Calculated properties

interstitial C defect in the near-interface region of a SiO₂/4H-SiC(1-100) stack, located 1.1 Å inside the amorphous SiO₂ layer from interface 1, coordinated by 1 C + 1 O at charge +2 and by 1 O at charge -2 by HSE06 hybrid DFT (remark: one site in one model; includes a wider rearrangement of the stack; its rebonding leaves an atom further out short of a bond; this method missed its lab check) → fixed-geometry +1 → 0 level above the valence-band edge of 4H-SiC 2.15 eV, reorganization energy in the final charge state, q = +1 → 0 0.65 eV, ΔQ = (Σ mi ΔR_i²)^½ between charge states +1 and 0 1.6 amu^½ Å